crystal, case, theory, remark, gallium-71 quadrupolar coupling C_Q [MHz]
Ga2O3 in the amorphous phase, "Ga atom (bonded to 4 O; 3.57 Å from the defect) at an O vacancy (charge +2; the missing O was bonded to 3 Ga; nearest metals Ga at 2.2 Å, Ga at 2.5 Å, Ga at 2.5 Å, Ga at 3.0 Å and Ga at 3.6 Å)", LAK on r2SCAN geometries, such values missed their lab check; a learned potential made the glass, 19.4
amorphous indium gallium zinc oxide with an atomic ratio of In:Ga:Zn = 2:3:1, "Ga atom (bonded to 4 O at 1.82 to 1.91 Å) (the lower in coupling of 2 such), pristine, quenched model 7", r2SCAN with semicore states, such values missed their lab check; a learned potential made the glass, -13.6